First-principles data

transition-state theory on r²SCAN+rVV10 gives the etch step CF4(g) → CF2 (on 1 N) + 2 F (each on 1 Si), with the surface's Si-N formed (CF4 breaking its C-F bond) on clean β-Si3N4(0001) (periodic surface cell, 1.50 nm² in area) (remark: not checked against measurements; the surface is metastable, as it has a lower form) a log10 of the rate of crossing the barrier in s⁻¹ (from the gas at 1 Torr, per free site, 25 °C) of 0.5, a log10 of the rate of crossing the barrier in s⁻¹ (from the gas at 1 Torr, per free site, 250 °C) of 1.5, a log10 of the rate of crossing the barrier in s⁻¹ (from the gas at 1 Torr, per free site, 600 °C) of 2.3, a log10 of the rate constant of crossing the barrier in s⁻¹ (from the adsorbed state, 25 °C) of 5.1, a log10 of the rate constant of crossing the barrier in s⁻¹ (from the adsorbed state, 250 °C) of 8.7 and a log10 of the rate constant of crossing the barrier in s⁻¹ (from the adsorbed state, 600 °C) of 10.6. transition-state theory on HSE06-D3(BJ)//r²SCAN+rVV10 with a CCSD(T) cluster correction gives the etch step (*O)2Si(OH)2 + H2O(g) → (*O)Si(OH)3 + *OH (H2O breaking the Si-O back bond; once the site has reacted with 1 H2O) on (10-10) face of α-quartz SiO2 carrying 7.6 vicinal silanol groups per nm² (simulation box with 1.31 nm² in-plane area) (remark: r2SCAN+rVV10 missed its lab check on barriers; a higher saddle may lie on the way) a log10 of the rate of crossing the barrier in s⁻¹ (from the gas at 1 Torr, per free site, 25 °C) of -20.8, a log10 of the rate of crossing the barrier in s⁻¹ (from the gas at 1 Torr, per free site, 250 °C) of -11.2, a log10 of the rate of crossing the barrier in s⁻¹ (from the gas at 1 Torr, per free site, 600 °C) of -6.0, a log10 of the rate constant of crossing the barrier in s⁻¹ (from the adsorbed state, 25 °C) of -19.4, a log10 of the rate constant of crossing the barrier in s⁻¹ (from the adsorbed state, 250 °C) of -5.9 and a log10 of the rate constant of crossing the barrier in s⁻¹ (from the adsorbed state, 600 °C) of 1.3. transition-state theory on HSE06-D3(BJ)//r²SCAN+rVV10 predicts that the etch step F2(g) → F (on a further Si) + F (on the site's neighbour Si), with the surface's Si-Si parted (the first reaction of F2 near the Si-Si chain bond of (*Si)(*SiF)2SiF) on slab of Si(110) whose top-layer atoms are each capped with one F (simulation box with 1.25 nm² in-plane area) (remark: r2SCAN+rVV10 missed its lab check on barriers; a lower path may exist; another bond may react more easily) has a log10 of the rate of crossing the barrier in s⁻¹ (from the gas at 1 Torr, per free site, 25 °C) of -1.3, a log10 of the rate of crossing the barrier in s⁻¹ (from the gas at 1 Torr, per free site, 250 °C) of 0.8 and a log10 of the rate of crossing the barrier in s⁻¹ (from the gas at 1 Torr, per free site, 600 °C) of 2.2. transition-state theory on HSE06-D3(BJ)//r²SCAN+rVV10 predicts that the reaction MeOH → OMe* + H* (dissociative adsorption) on bare Ge(100), with buckled dimers (p(2×2)) (1.28 nm² cell) (remark: r2SCAN+rVV10 missed its lab check on barriers) has a log10 of the rate of crossing the barrier in s⁻¹ (from the gas at 1 Torr, per free site, 100 °C) of -0.8, a log10 of the rate of crossing the barrier in s⁻¹ (from the gas at 1 Torr, per free site, 200 °C) of -0.5, a log10 of the rate of crossing the barrier in s⁻¹ (from the gas at 1 Torr, per free site, 300 °C) of -0.2, a log10 of the rate of crossing the barrier in s⁻¹ (from the gas at 1 Torr, per free site, 400 °C) of 0.0, a log10 of the rate constant of crossing the barrier in s⁻¹ (from the adsorbed state, 100 °C) of 0.9 and a log10 of the rate constant of crossing the barrier in s⁻¹ (from the adsorbed state, 200 °C) of 3.3.